r²SCAN-L predicts that a neutral Mo vacancy in Ti3Mo2Ni (space group P4/mmm) (24-atom cell) has an average DOS within approximately ±0.4 eV of the Fermi level of 1.104 states/eV per atom.
HSE06 gives Ta2V3W intermetallic (space group R-3m, #166) an average DOS within approximately ±0.4 eV of the Fermi level of 0.422 states/eV per atom.